Simulation summary

Task: estimate the GGA-PBEsol result for the (010) face of titanium tantalum silicide (TiTaSi<sub>4</sub>) (Amm2) (slab thickness = 3.5 Å).
Answer: density of states within about 0.2 eV of the Fermi level 0.974 states/eV per atom

Task: estimate the PBE+D3 result for intermetallic HgIn (R-3m).
Answer: density of states within about 0.2 eV of the Fermi level 0.414 states/eV per atom and mean Fermi velocity 12.15 10⁵ m/s

Task: estimate the LDA result for titanium platinum silicide (TiPtSi<sub>2</sub>) (Pmn2<sub>1</sub>).
Answer: density of states within about 0.2 eV of the Fermi level 0.381 states/eV per atom

Task: estimate the revPBE result for the (010) face of intermetallic Pd<sub>2</sub>Zn (Pnma) (slab thickness = 4.2 Å).
Answer: density of states within about 0.2 eV of the Fermi level 0.475 states/eV per atom

Task: estimate the GGA-PBE result for the (110) surface of TaWMo2 (Fm-3m) (9.0 Å film) (remark: doubtful).
Answer: density of states within about 0.2 eV of the Fermi level 0.701 states/eV per atom

Q: What does GGA-PBEsol give for the (110) surface of Heusler MnCo2Si (Fm-3m) (5.9 Å film)?
A: The density of states within about 0.2 eV of the Fermi level is 0.848 states/eV per atom, the spin polarisation near the Fermi level is 12.92 % and the largest spin moment on one atom is 3.206 μB.

Q: What does LDA give for hafnium ditelluride (P6<sub>3</sub>mc)?
A: The density of states within about 0.2 eV of the Fermi level is 0.318 states/eV per atom.

Q: What does LDA give for an atomically thin sheet of germanium diselenide (P-3m1) (1-layer slab)?
A: The density of states within about 0.2 eV of the Fermi level is 0.348 states/eV per atom.